DFT results

Within GGA-PBEsol, BaCrSb$_2$ [I4/mmm, no. 139] (at p = 3 GPa) is found to have a magnetic moment of 0.00 μB per atom.
KScSn$_2$O$_6$ [Amm2, no. 38] was studied in SCAN, where its theoretical band gap equals 2.01 eV.